bond-breaking step CH3OH* → CH2OH* + H* on chlorine-precovered iridium (111), 7.8 Cl nm⁻², 1.03 nm² cell by optB88-vdW//rev-vdW-DF2 (remark: the same calculation in rev-vdW-DF2 missed its lab check on clean surfaces' barriers; the barrier may be too high, as the path starts above the reactants' lowest state; the layer rearranges into a higher form than its reference, and a lower one may exist; the search may have missed a lower arrangement of the layer) => energy of the transition state relative to the gas-phase reactant 0.46 eV, energy of the transition state less that on the clean surface, both relative to the gas 0.37 eV